Computed values

Formula & Space group & System & Theory & Remark & Specific surface energy [J/m2] \\
\hline
rhombohedral Co$_{3}$Ni & R$\bar{3}$m, rhombohedral & (11$\bar{2}$0)-oriented surface, 6.1 Å slab & PBEsol & - & 2.9 \\
orthorhombic Sc$_{2}$SbSe & Pnma, orthorhombic & (0 0 1)-oriented surface, 6.7 Å slab & PBEsol & - & 1.4 \\
monoclinic Sr$_{2}$AlGeAs & P2$_{1}$/m, monoclinic & (0 1 0)-oriented surface, 12.8 Å slab & HSE06 & - & 0.8 \\
monoclinic ordered In$_{0.25}$Ga$_{0.25}$Al$_{0.5}$N & C2/m, monoclinic & (0 1 0)-oriented surface, 4.5 Å slab & LDA & doubtful: it includes the strain energy of another functional's geometry & 2.6 \\
tetragonal Zr$_{4}$NiCu & I422, tetragonal & (1 0 0)-oriented surface, 6.5 Å slab & HISS & doubtful: it includes the strain energy of another functional's geometry & 1.9 \\
orthorhombic Pt$_{3}$Ag$_{7}$ & Pmm2, orthorhombic & (1 1 0)-oriented surface, 4.6 Å slab & HSE12s & doubtful: it includes the strain energy of another functional's geometry & 1.0 \\
NiCuSb2 & P-3m1 & (10-10) surface, 7.0 Å film & LDA & - & 0.9 \\
orthorhombic AuCu$_{3}$In & Imma, orthorhombic & (0 0 1)-oriented surface, 12.7 Å slab & r2SCAN & - & 1.2 \\
orthorhombic TaW$_{3}$Mo$_{8}$ & Immm, orthorhombic & (0 0 1)-oriented surface, 4.7 Å slab & PBEsol & - & 3.8 \\
tetragonal Y$_{5}$Ru$_{4}$Ni & P4/mmm, tetragonal & (1 1 0)-oriented surface, 9.5 Å slab & MACE-MPA-0 (machine-learned potential) & - & 1.3 \\
orthorhombic Mg$_{3}$IrCu & Cmcm, orthorhombic & (1 1 0)-oriented surface, 8.6 Å slab & PBEsol & - & 1.2 \\
cubic CdSe & F$\bar{4}$3m, cubic & (1 1 0)-oriented surface, 6.5 Å slab & r²SCAN+rVV10 & doubtful: it includes the strain energy of another functional's geometry & 0.5 \\